According to r2SCAN meta-GGA, an O dangling bond (backed by one Si) with added H near the interface of SiO2 on Si(110) (5.8 Å into the a-SiO$_2$ from interface 1) (remark: one site in one model; a lower structure may be missing; the same calculation in HSE06 missed its lab check) has a binding energy (positive if bound) relative to interstitial H 5.2 Å into the amorphous SiO2 (Fermi level at the VBM of Si) of 3.43 eV, a binding energy (positive if bound) relative to interstitial H 5.2 Å into the amorphous SiO2 (Fermi level at mid-gap of Si) of 3.43 eV and a binding energy (positive if bound) relative to interstitial H 5.2 Å into the amorphous SiO2 (Fermi level at the CBM of Si) of 3.43 eV.